Calculated properties

Crystal & Symmetry & Functional & Result \\
\hline
La$_2$AuInTe$_5$ & Cmc2$_1$, orthorhombic & r²SCAN+rVV10 & computed energy gap 0.6 eV \\
CuGa$_2$Cl$_8$ & P2$_1$/c, monoclinic & r²SCAN+rVV10 & net spin moment 0.1 Bohr magnetons per atom \\
CaLa$_2$I$_6$ & C2/m, monoclinic & r²SCAN+rVV10 & absolute value of the nuclear quadrupole coupling constant of lanthanum 11.1 MHz; highest zero-field quadrupole resonance frequency of the La nuclei 2.17 MHz \\
RhPt$_2$ & P$\bar{3}$m1, trigonal & DFT-r2SCAN & ⟨ε$_2$^inter⟩ (800–2500 nm) 86 \\